Q: What does r²SCAN give for a phosphorus atom occupying a nitrogen lattice site in wurtzite indium nitride (neutral)?
A: The distance from P to In (the 3 nearest In) is 2.43 Å, the stretching force constant between P and In (the 3 nearest In) is 8.7 eV/Å², the distance from P to In (the 4th nearest In) is 2.45 Å and the stretching force constant between P and In (the 4th nearest In) is 8.0 eV/Å².

Q: What does r²SCAN+rVV10//rev-vdW-DF2 give for the loss of CH3* from Al(CH3)* to leave Al* on the Ru(10-11) facet (remark: the same calculation in rev-vdW-DF2 missed its lab check)?
A: The activation barrier from the adsorbed reactant is 0.61 eV.

Task: estimate the PBEsol ΔSCF on r²SCAN+rVV10 geometries result for a Ga atom (in a molecule with no bond to the surface; bonded to 3 C) of intact adsorbed GaMe3 on amorphous SiO2 with 4.1 OH per nm² (coverage 0.69 per nm²) (remark: its lab check passed, but had no case like this; one small patch, and a learned potential made the glass; the surface is metastable, as it has a lower form; its calibration, in a metal, may not carry over).
Answer: core-level Ga 2p3/2 binding energy (from the vacuum level of the adsorbate-free surface, calibrated to one measured line) 1122.11 eV

Task: estimate the DD-PBE0 on HSE06 geometries result for a copper atom occupying a hafnium lattice site in HZO (Pc, no. 7) (polar orthorhombic phase, Hf and Zr in alternate (001) planes, charge -1, spin 1, about C1 symmetry, nucleus: O with 1 Cu at 2.01 Å, 1 Hf at 2.04 Å and 1 Zr at 2.16 Å, 2.01 Å from the atom with the most spin, mean of 2 alike).
Answer: isotropic ¹⁷O hyperfine coupling a -26.8 MHz, axial ¹⁷O hyperfine coupling b (A∥ = a + 2b) -13.4 MHz, quadrupole coupling eQVzz/h of ¹⁷O -4.62 MHz and net spin on the atom (in its Voronoi cell) 0.166 electrons